Simulation summary

| crystal | space group | system | method | remark | result |
|---|---|---|---|---|---|
| Ge | No. 194 | Li interstitial at the I3 (T2) stacking fault on (0001), charge state +1, relative to its most stable bulk site | HSE06 on r2SCAN geometries (VASP) | not checked against measurements | site energy at 0.0 Å from the fault center with 6 Ge neighbors 0.024 eV |
| BP | No. 216 | tin on a boron site at a coherent twin boundary (CTB) on (111), rotational twin, q = +1, referenced to the corresponding bulk site on the polar fault's low-energy side | r2SCAN (VASP) | not checked against measurements; uncertain by about 0.005 eV from the potential step across the fault | relative defect energy ΔE at a hexagonal (h) site 1.0 Å from the fault mid-plane towards the anion-polar face -0.154 eV; site energy at 1.6 Å from the fault center toward the cation face (cubic stacking) -0.064 eV; relative energy of the site in a cubic-stacked layer 3.6 Å from the fault centre towards the anion-terminated face 0.023 eV; site energy at 4.3 Å from the fault center toward the cation face (cubic stacking) 0.048 eV; site energy at 6.9 Å from the fault center toward the cation face (cubic stacking) 0.046 eV |
| Ag | Fm-3m | As on Ag's site at the coherent twin boundary on (111), relative to its site in the bulk | RPBE on rescaled r2SCAN geometries (VASP) | not checked against measurements | E_seg (hexagonal stacking, 0.0 Å from the fault midplane) -0.013 eV; E_site at d = 2.4 Å from the fault center (cubic layer) -0.006 eV |
| Mo | No. 229 | Ge impurity on the (110) surface, referenced to substitutional Ge on a mid-terrace Mo site in the topmost layer, unreconstructed stepped (5 4 -1) with 11.5 Å terraces and step edges parallel to [1-11], one Ge every 8.1 Å along the step direction | DFT (PBEsol) | not checked against measurements | site energy E_site of an impurity substituting for a host Mo atom in the step-edge row -0.31 eV; substitutional site energy at a surface-layer Mo position at the step bottom 1.01 eV; site energy E_site as an adatom attached to the step edge (bulk reference for the extra host Mo atom) -0.05 eV; site energy of the solute adsorbed on the terrace, with a bulk reservoir for the extra molybdenum atom 0.69 eV |